crystal, system, method, remark, thermochemical threshold energy at 0 K [eV]
the gas-phase dissociative ionization e⁻ + SnMe3(NH2) → SnMe2(NH2) + CH3⁺ + 2 e⁻, -, r2SCAN-D4//ωB97X-D3(BJ), not checked against measurements, 12.69
LuBr⁺ + Br + 2e⁻ channel in electron ionization of gaseous LuBr2, -, ωB97M-V//ωB97X-D3(BJ), not checked against measurements, 10.83
gas-phase ion-pair formation e⁻ + SiMe3(OCH2CF3) → SiMe3⁺ + OCH2CF3⁻ + e⁻, -, r2SCAN-D4//ωB97X-D3(BJ), not checked against measurements, 8.75
CuF⁺ + F + 2e⁻ channel in electron ionization of gaseous CuF2, -, r2SCAN-D4//ωB97X-D3(BJ), not checked against measurements, 14.30
gas-phase dissociative ionization e⁻ + InMe2(NCO) → InMe2⁺ + NCO + 2 e⁻, -, PBE0-D3(BJ)//ωB97X-D3(BJ), not checked against measurements, 9.92
the gas-phase dissociative ionization e⁻ + SiMe2(NEt2) → SiMe2⁺ + NEt2 + 2 e⁻, -, r2SCAN-D4//ωB97X-D3(BJ), not checked against measurements, 10.41
V⁺ + I + 2e⁻ channel of gas-phase VI electron ionization, -, CCSD(T)//ωB97X-D3(BJ), "not checked against measurements; includes a large, rough spin-orbit shift", 9.65
the gas-phase dissociative ionization e⁻ + InMe(nBu) → InMe⁺ + nBu + 2 e⁻, -, B2GP-PLYP-D3(BJ)//ωB97X-D3(BJ), not checked against measurements, 8.19
electron-impact ion-pair formation from gas-phase AgCl(PH3) producing AgCl⁻ and PH3⁺, -, PBE0-D3(BJ)//ωB97X-D3(BJ), not checked against measurements, 9.54
the gas-phase dissociative electron attachment e⁻ + OEt → C2H5⁻ + O, parent molecule: ethoxyl radical, PBE0-D3(BJ)//ωB97X-D3(BJ), not checked against measurements; a structure keeps a stray imaginary mode, 4.38
dissociative electron attachment to gas-phase NiOCl yielding O⁻ and NiCl, -, r2SCAN-D4//ωB97X-D3(BJ), not checked against measurements, 2.78
gas-phase dissociative electron attachment e⁻ + Mg(NMe2)2 → Mg(NMe2) + NMe2⁻, -, B2GP-PLYP-D3(BJ)//ωB97X-D3(BJ), not checked against measurements, 2.38